DFT results

With DFT-PBEsol, we obtain for a (111) slab of cesium thorium iodide Cs2ThI6 (about 14 Å thick (on the ordered crystal's own axes), with Br for the outermost I) a VBM depth below vacuum of 5.7 eV.